First-principles data

1. BaSrGe3 (Cmcm), (001) surface, 6.3 Å film: r2SCAN+SOC work function Φ 3.16 eV
2. CoAl3 (P42/mnm), (100) surface, 6.2 Å film: HSE06 hybrid DFT work function Φ 4.29 eV
3. BaIn4Sb2 (C2/m), (010) surface, 10.2 Å film: HSE06 hybrid DFT work function Φ 3.70 eV
4. AuO (I4_1/a), (110) surface, 12.0 Å thick film: MS0 work function Φ 6.12 eV
5. YSc2Pd4In (R-3m), (10-10) surface, 5.4 Å thick film: DFT-LDA work function Φ 3.34 eV
6. Hf2Ni2Sn (P42/mnm), (100) surface, 3.5 Å film: r2SCAN+rVV10 work function Φ 3.95 eV
7. Zr2AlSi2 (C2/c), (010) surface, 10.4 Å thick film: r2SCAN meta-GGA work function Φ 3.76 eV
8. rhombohedral barium bismuthate, (10-10) surface, 5.3 Å thick film: DFT (PBEsol) work function Φ 4.82 eV
9. MgSc5Ni4 (P4/mmm), (110) surface, 4.5 Å film: HSE06 hybrid DFT work function Φ 3.18 eV
10. Sc3FeGa3Sn2 (P-62m), (10-10) surface, 18.0 Å thick film: DFT-LDA work function Φ 3.69 eV
11. MgPt2Ni (I4/mmm), (100) surface, 5.9 Å thick film: HSE06 hybrid DFT work function Φ 4.52 eV
12. HfZrPd4In2 (P-6m2), (11-20) surface, 8.9 Å thick film: HSE06 hybrid DFT work function Φ 4.27 eV
13. Ti4FeNi (P4/mmm), (101) surface, 11.3 Å film: OFR2 work function Φ 3.27 eV
14. BiSb3Se4Te2, Te-site P (next to 1 Bi and 5 Sb) in a sheet, sublattice concentration 1/4: DFT (PBEsol) (remark: doubtful) work function Φ 5.50 eV
15. Mo2GaC, (10-10) film, about 8 Å thick: WC work function Φ 3.99 eV
16. Ca5Pd4Ag (P4/mmm), (101) surface, 6.9 Å thick film: HISS work function Φ 3.12 eV
17. YScSe2 (P-3m1), (10-10) surface, 9.9 Å thick film: DFT (PBEsol) work function Φ 3.50 eV
18. ZrTiGe (I4/mmm), (001) surface, 7.4 Å thick film: BEEF-vdW work function Φ 3.42 eV
19. TaMoTe4 (Pmn2_1), atomically thin sheet, 1 ML: r2SCAN+D3(BJ) (remark: doubtful) work function Φ 4.98 eV
20. Hf4NbC5 (I4/m), (100) surface, 14.5 Å thick film: mBEEF work function Φ 3.68 eV
21. ScTiCu4Al2 (I4_1/amd), (110) surface, 6.4 Å thick film: HSE06 hybrid DFT work function Φ 4.01 eV
22. LaTiPt2Zn (I-4m2), (100) surface, 8.1 Å thick film: r2SCAN meta-GGA work function Φ 3.61 eV
23. FePdNi4 (C2/m), (110) surface, 12.8 Å thick film: HSE06 hybrid DFT work function Φ 4.40 eV
24. TiNiAl2 (Cmcm), (001) surface, 15.6 Å thick film: mBEEF work function Φ 4.19 eV
25. MnFe3 (P4/mmm), (110) surface, 5.9 Å thick film: DFT (PBEsol) (remark: doubtful) work function Φ 4.96 eV
26. K2PdNiH6 (P-3m1), (11-20) surface, 8.4 Å thick film: GAM (remark: doubtful) work function Φ 2.47 eV
27. SrAu2Sn2 (P2_1/m), (010) surface, 4.6 Å thick film: HSEsol (remark: doubtful) work function Φ 3.55 eV
28. CaScSe2 (P4/mmm), (110) surface, 5.6 Å thick film: r2SCAN meta-GGA work function Φ 2.64 eV
29. NbMoSe2Te2 (Cm), sheet, 1 layer: LDA+SOC (remark: doubtful) work function Φ 5.21 eV
30. ZrIrCu (Cmcm), (100) surface, 6.3 Å film: r2SCAN+SOC work function Φ 4.40 eV
31. Ba2Mg6Sn3 (P-62m), (10-10) surface, 7.6 Å film: r2SCAN meta-GGA work function Φ 3.10 eV
32. CaPt2Ga2 (I4/mmm), (100) surface, 4.1 Å thick film: HSEsol work function Φ 3.66 eV